DFT results

| formula | space group | functional | bulk modulus K [GPa] |
|---|---|---|---|
| Gd2Pd6In | P-3m1 | r2SCAN | 117 |
| ZrCoGe | P63/mmc | PBEsol | 167 |
| OsNi6Cu | P4/mmm | MACE-MPA-0 (machine-learned potential) | 210 |
| Ba5YN6 | C2/m | MACE-MPA-0 (machine-learned potential) | 52 |